DFT results

Ag5Ga2Zn2 in P-1 by r2SCAN meta-GGA -> shear elastic modulus 11.4 GPa, elastic modulus 32.9 GPa, Poisson ratio 0.44, calculated density 9.12 g cm⁻³, bulk modulus (K) 81.8 GPa, universal anisotropic index 27
RuPtAg in P4/nmm by r2SCAN meta-GGA -> shear elastic modulus 88.4 GPa, elastic modulus 232 GPa, Poisson ratio 0.31, calculated density 14.7 g cm⁻³, bulk modulus (K) 201 GPa, universal anisotropic index 0.63